Within DFT (PBEsol), AgIn5 [Cmmm] is found to have a density of states within about 0.2 eV of the Fermi energy of 0.421 states/eV per atom. Within hybrid DFT (HSE06), LuRhH6 [R-3m] is found to have a calculated lowest direct band-gap energy E_dir of 2.908 eV. Within hybrid DFT (HSE06), Sr2MgH6 [P-3m1] (+2% uniaxial strain along [11-20]) (remark: doubtful) is found to have an electron effective mass of 0.39 m₀. ordered Hg0.4Cd0.6S0.2Se0.8 [R3m] was studied in PET-MAD-S 1.6 (machine-learned potential) (remark: without LO-TO splitting), where its top zone-centre optical mode equals 263 cm-1. Within TM, Pb7Bi3O2 [I4/mmm] (remark: doubtful: it includes the strain energy of another functional's geometry) is found to have a formation enthalpy of -0.32 eV atom⁻¹. Co2Pd2GaSb [P-6m2] was studied in MACE-MPA-0 (machine-learned potential), where its lowest optical phonon frequency at Γ (imaginary shown as negative) equals 37.29 cm-1. C6H14F2N2O10Sn2 [P-1] (at 2 GPa) was studied in rVV10, where its electron effective mass equals 2.21 m₀. Ta3Nb2Rh [P4/mmm] was studied in DFT (r2SCAN), where its density of states within about 0.2 eV of the Fermi energy equals 0.779 states/eV per atom.